{"formula": "SnZnO₂", "sg": "#156", "xc": "PBE", "formation energy [eV per atom]": -1.15}
{"formula": "ScAlN₂", "sg": "#164", "xc": "MACE-MPA-0 (machine-learned potential)", "formation energy [eV per atom]": -1.52}